First-principles data

[LDA] CdHg2Zn2Te5 (Cm), neutral Hg-on-Zn antisite (site 2 of 2), 30-atom cell, from the pure elements: formation enthalpy = 0.52 eV
[GGA-PBEsol] Cu2TlSe2 (I4/mmm), (101) surface, 7.3 Å film: workfunction = 5.25 eV
[r²SCAN] (100) ordered Zr₀.₅Ti₀.₅O₂ surface (Pmma), 3.9 Å thick film: γ_surf = 0.78 J/m²
[PBE+D3(BJ)] ordered Zr₀.₅Ti₀.₅Te₂ (P2/m), 2D sheet, 1L nanosheet: workfunction = 4.85 eV
[PET-OMat-S (machine-learned potential)] GaNi₂Sb (Pmn2₁) (remark: without LO-TO splitting): highest phonon wavenumber at q = 0 (without LO–TO splitting) = 234 cm-1
[PET-OMat-S (machine-learned potential)] (010) Cs₂Rb surface (Fmmm), 11.3 Å thick film: γ_surf = 0.03 J/m²
[GGA-PBEsol] ordered AlIn₀.₅Ga₁.₅As₂N (Cm): electron band mass = 0.07 m₀
[GGA-PBE] Ag₂Li (P-3m1), neutral interstitial O (Oᵢ), supercell size: 27 atoms (remark: doubtful): N(E) within ~0.4 eV of EF = 0.244 states/eV per atom
[GGA-PBEsol] CuZn (R-3m), neutral Zn on the Cu site (ZnCu), supercell size: 32 atoms: mean radial displacement of the defect's first coordination shell (positive outward) = 0.020 Å, maximum host-atom displacement Δr_max = 0.039 Å
[GGA-PBE] (110) GaLi₄Ni₅ surface (P4/m), 8.8 Å thick film: average distance from each atom to its closest neighbor = 2.444 Å, extent of the slab's atomic coordinates along the surface normal = 8.585 Å, shortest interatomic contact = 2.377 Å
[rSCAN] 1T-hafnium diselenide (P-3m1), 2D sheet, 2 layers thick: ionization potential = 5.82 eV
[GGA-PBE] C₂NaO₆Y (C2), substitutional B impurity at the C site (BC), sublattice concentration 1/6: total spin magnetic moment of the cell = 1 μ_B, maximum local spin moment = 0.364 μ_B